Calculated properties

When the P vacancy (VP) in zinc-blende gallium(III) phosphide (charge +2, spin 1/2, about C3v symmetry, nucleus: P with 4 Ga at 2.35 to 2.36 Å, 5.77 Å from the atom with the most spin, mean of 3 alike) is calculated with HSE (remark: this charge is never the stable one; the isotropic part lacks core polarization), the weakest principal phosphorus-31 hyperfine coupling is 5.62 MHz, the intermediate-magnitude principal value of the ³¹P hyperfine tensor is 5.76 MHz and the largest-magnitude eigenvalue of A(³¹P) is 13.3 MHz.